The La–W complex (LaZr–WHf) in HfZrO₄ (space group No. 7) (polar orthorhombic phase, Hf and Zr in alternate (001) planes, charge -3, spin 1, about C1 symmetry, nucleus: W with 6 O at 2.07 to 2.29 Å and 1 Zr at 2.85 Å, part of the defect and with the most spin) was studied in PBEsol on HSE06 geometries (remark: transition-metal guests' couplings missed their lab check; the orbital term is left out, and may be large; the isotropic part lacks core polarization), where its anisotropic ¹⁸³W hyperfine coupling constant b (A∥ = a + 2b) equals -3.49 MHz.
Within PBEsol on HSE06 geometries, the W–vacancy complex (WIn–VGa) in monoclinic InGaZnO₄ (space group No. 10) (Ga and Zn ordered in rows, charge -1, spin 1/2, on the In site with 6 O at a mean 2.19 Å, about C1 symmetry, nucleus: W with 6 O at 1.80 to 2.10 Å, part of the defect and with the most spin) (remark: transition-metal guests' couplings missed their lab check; sensitive to the k-mesh; the orbital term is left out, and may be large; the isotropic part lacks core polarization) is found to have an anisotropic ¹⁸³W hyperfine coupling constant b (A∥ = a + 2b) of -30.5 MHz.
The Sn–W complex (SnHf–WHf) in monoclinic HfO₂ (space group No. 14) (charge 0, spin 1, about C1 symmetry, nucleus: W with 7 O at 2.02 to 2.19 Å, part of the defect and with the most spin) was studied in HSE (remark: transition-metal guests' couplings missed their lab check; the orbital term is left out, and may be large; the isotropic part lacks core polarization; in a test radical the isotropic part was over 25% off the all-electron value), where its anisotropic ¹⁸³W hyperfine coupling constant b (A∥ = a + 2b) equals -9.62 MHz.
W on Zr's site in monoclinic ZrO2 (space group P21/c) (charge -1, spin 3/2, about C1 symmetry, nucleus: W with 6 O at 2.03 to 2.23 Å, part of the defect and with the most spin) was studied in HSE (remark: transition-metal guests' couplings missed their lab check; the orbital term is left out, and may be large; the isotropic part lacks core polarization; in a test radical the isotropic part was over 25% off the all-electron value), where its anisotropic ¹⁸³W hyperfine coupling constant b (A∥ = a + 2b) equals 1.63 MHz.